| Compound | Space group | Functional | Remark | E − E(Pmmn) [meV/atom] |
|---|---|---|---|---|
| Ta$_{2}$O$_{5}$ | Pbam, orthorhombic | GGA-PBE | - | 58.68 |
| HfZrO4 | P21/c | GGA-PBE | doubtful: it includes the strain energy of another functional's geometry | -19.33 |